O in an interstitial site at the Σ5 (310)[001] symmetric tilt grain boundary of fcc Cu, one O atom per 0.20 nm² of boundary, pulled along its normal at 0 K with the lateral lattice held, 40-site bicrystal 3.6 Å across at its narrowest with boundaries 12 Å apart, strain counted from the clean bicrystal's length
functional: r²SCAN
remark: a rearranged structure's, as it gave way in part first, so it may depend much on the loading steps
distance between the Cu-O neighbours that the load stretches most (at the highest stress): 3.60 Å
radius of the largest void, to the nearest nucleus (at the highest stress): 2.7 Å
largest lateral slip between neighbouring atoms (at the highest stress): 1.0 Å